formula; symmetry; case; method; result
C10H12N2Te4; P-1; -; HSE06+D3(BJ); "calculated minimum direct band gap 2.563 eV; hole effective mass (harmonic mean over directions) 1.202 m0"
BaCoBi2; Cmcm; -; DFT (PBEsol); volume per atom 28 Å³ per atom
monoclinic ZrHfCd2N4; P2/m, No. 10; using the Mg2HfZrN4 cell parameters; DFT (r2SCAN); "G_Hill 123.2 GPa; VRH-averaged elastic modulus E 327.1 GPa; ν (Hill average) 0.327; longitudinal sound velocity v_l (polycrystalline) 6.897 km/s; polycrystalline transverse sound velocity 3.497 km/s"
cubic InCr4Mo; F-43m, No. 216; -; PET-OMat-S (machine-learned potential); "longitudinal sound velocity v_l (polycrystalline) 6.191 km/s; polycrystalline transverse sound velocity 3.262 km/s; elastic-constant Debye temperature T_D 454.2 K"
Gd3Pt2AuIn3; P-62m; -; SevenNet-l3i5 (machine-learned potential); "G_Hill 22.66 GPa; VRH-averaged elastic modulus E 62.60 GPa; elastic tensor component C11 127.5 GPa; elastic tensor component C12 84.56 GPa; elastic tensor component C13 75.00 GPa; elastic tensor component C33 89.41 GPa"
rhombohedral CdCo3Ca2; R-3m, No. 166; 120° magnetically ordered state; hybrid DFT (HSE06); net spin moment 0.0 Bohr magnetons per atom
orthorhombic Pd3Pt3Y2; Pmmm, No. 47; biaxially strained by +2% in the (001) plane; rMS-RPBEl; volume per atom 17 Å³ per atom
tetragonal Sn3Ni4Y2Mg; P-4m2, No. 115; -; DFT (r2SCAN); "ρ 6.992 g/cm³; mean nearest-neighbour distance 2.636 Å; unit-cell parameter a 4.276 Å; lattice parameter c 10.30 Å; avg. 1NN shell distance (Sn site) 2.514 Å"